Calculated properties

According to B3LYP-D4/C-PCM with 12 explicit outer waters, [RuO₂F₂(H₂O)₂] dissolved in water (geometry: octahedral, multiplicity: 3) has a d_avg(Ru–F) of 1.970 Å, an average ruthenium–oxo bond length of 1.708 Å, a Ru–water bond distance (avg.) of 2.127 Å, a number of solute–outer water hydrogen bonds with the solute as donor of 4 and a H-bond count with outer waters (solute as acceptor) of 2.
At the HSE06 level, Au₂HfAl in Fm3̄m, cubic (r2SCAN lattice parameters and atomic positions) (remark: the lattice has imaginary phonons at 295 K in one or more functionals) shows an average carrier speed at the Fermi level of 10.7 ×10⁵ m/s.
At the HSE06 level, Ag_Si in diamond cubic Si (most stable configuration of each charge state) (remark: it may have changed its form; a charge isn't stable at this strain) shows a change in defect formation energy at -1% strain under uniaxial stress along [110] for charge state -2, most favorable orientation, Fermi level at the VBM of -199 meV.
At the r2SCAN ΔSCF on r2SCAN+rVV10 geometries level, an O atom (in ClMoO2; bonded to Mo; one of 2 alike) of the adsorbed product of the step Si-H* + MoO2Cl2 → Si-MoO2Cl* + HCl on (0001) face of SiC (4H polytype) in which every outermost silicon atom carries one hydrogen atom (at a coverage of 1.02/nm²) (remark: not checked against measurements; the product may have lower forms; less sure, as electrons probably drifted into a level that the hole pulls down) shows an O 1s XPS chemical shift referenced to the O atom bonded to Mo in the free MoO₂Cl₂ molecule of -2.13 eV and a screening contribution to the O 1s binding energy shift with respect to O bound to Mo in gaseous MoO₂Cl₂ of -1.71 eV.
According to r2SCAN, an O atom (neighbours Ga at 1.84 Å (which has 3 O), Ga at 1.89 Å (4 O), Ga at 2.04 Å (6 O); 2.95 Å from the defect) at an O vacancy holding one H (charge +1; as H on metal; the missing O was bonded to 1 In and 2 Ga; nearest metals Ga at 1.7 Å, In at 2.0 Å, Ga at 2.8 Å, Ga at 2.9 Å and Ga at 3.3 Å) in amorphous In-Ga-Zn-O (In:Ga:Zn = 2:3:1) (remark: such values missed their lab check; a learned potential made the glass) has a ¹⁷O quadrupole coupling C_Q (eQV_zz/h) of 5.43 MHz and an asymmetry parameter of the nuclear quadrupole interaction of 0.27.
According to harmonic transition-state theory on optB88-vdW//rev-vdW-DF2, NH₃* + F* → NH₂* + HF* on Mo(111) (remark: the same calculation in rev-vdW-DF2 missed its lab check on barriers) has a log10 kb (s⁻¹ per site, unit coverages) at 300 °C of 11.3.
At the rev-vdW-DF2 level, N loss from adsorbed MoNF₄ to give MoF₄* and N* on β-Mo₂N(001) with Mo/N termination (remark: this method missed its lab check) shows a forward activation barrier from the adsorbed reactant of 1.52 eV.
According to CCSD(T)//PBE0-D3(BJ), the gas-phase reaction Al(N(CH3)2)2I → Al(N(CH3)2)I + N(CH3)2 (remark: not checked against measurements) has a reaction enthalpy at 298 K of 378.6 kJ mol⁻¹.
According to HSE06 on r2SCAN geometries, SnO2 (P42/mnm) with Cl on 2.08% of the O sites (1.1×10²¹ cm⁻³) (periodic array of neutral dopants, at the undoped r2SCAN lattice, site symmetry mm2, no spin-orbit coupling) (remark: this method missed its lab check; another form is close in energy, and other methods may prefer it) has a calculated doping-induced band gap change between the host-like band edges of -0.106 eV.
According to r2SCAN+rVV10, one Kr atom in hydrogenated amorphous silicon carbonitride (SiCN:H) with 21% H (modelled as Si46N32C26H28) (at one cell's bottleneck, in a ring of 11 Si, 5 C and 6 N atoms, centred 1.73 Å from the nearest atom of the undisturbed glass, closest contact Kr to H 2.34 Å) (remark: not checked against measurements; the glass is a bond-switching model) has an energy barrier for permeation from the gas phase to the highest saddle point on the most favourable path through the glass of 1.13 eV and a change in the permeation barrier due to zero-point motion of 0.01 eV.
At the ωB97X-D3(BJ) level, gaseous PbH2⁻ (doublet, anion of: lead dihydride) shows a Pb Hirshfeld charge of -0.56 e, a Hirshfeld charge on each H atom of -0.22 e, an unpaired spin population on lead from Hirshfeld analysis of 0.96 and a Hirshfeld spin population per H atom of 0.02.
According to PBE0-D3(BJ)//ωB97X-D3(BJ), the gas-phase ion-pair dissociation e⁻ + LaCl₃(C₂H₄) → LaCl₂(C₂H₄)⁺ + Cl⁻ + e⁻ (remark: not checked against measurements) has a thermodynamic threshold (T = 0 K) of 7.32 eV.